[DFT (r2SCAN)] GaLiSe2 (Pna21, No. 33): theoretical density = 4.15 g cm⁻³, energy relative to competing phases = -81 meV atom⁻¹, atomization energy per atom = 3.42 eV per atom; vs experiment: density 4.24 g/cm³ (single crystal, calculated from X-ray cell)
[DFT (r2SCAN)] CoFeGe4(100) surface (Cmmm, No. 65): work function Φ = 4.9 eV
[r2SCAN+rVV10] CO2 (Cmce, No. 64): theoretical density = 1.81 g cm⁻³, energy relative to competing phases = 9 meV atom⁻¹, atomization energy per atom = 5.84 eV per atom; vs experiment: CO2 (solid, Pa-3): density 1.565 g/cm³ (193 K)
[DFT (r2SCAN)] CrO4U(010) surface (Pbcn, No. 60): surface energy γ = 1.7 J m-2
[hybrid DFT (HSE06)] C2MnS4Ta4 (P2/m, No. 10): theoretical bandgap = 0.0 eV
[DFT (r2SCAN)] NiYZn(21-31) surface (P-62m, No. 189), without spin polarization: surface energy γ = 1.4 J m-2
[r2SCAN+D4] Si2Te (Cmcm, No. 63): bulk modulus = 35 GPa
[r2SCAN+rVV10] ordered CuTe0.25S0.75 (Pmn21, No. 31): mean atomic volume = 19 Å³/atom
[DFT (r2SCAN)] IrSiSr2(201) surface (Pnma, No. 62): surface energy γ = 0.7 J m-2
[r2SCAN+rVV10] CdIn2Se4 (I-42m, No. 121): theoretical density = 5.49 g cm⁻³, energy relative to competing phases = -24 meV atom⁻¹, atomization energy per atom = 3.19 eV per atom; vs experiment: CdIn2Se4 (tetragonal pseudocubic, P-42m): density 5.54 g/cm³
[the study of a defect in HSE06 (with r2SCAN's lattice and size correction)] Al2AsBi (I-42d, No. 122), Ge_Al: EC − ED (HSE06) = 0.17 eV, HSE06 acceptor ionisation energy of the defect, measured from the top of the valence band = 1.29 eV, HSE06 ionization energy of the deepest defect level, measured from the nearer band edge = 0.17 eV
[DFT (r2SCAN)] Al3Dy2Fe14(11-20) surface (R-3m, No. 166): surface energy γ = 1.9 J m-2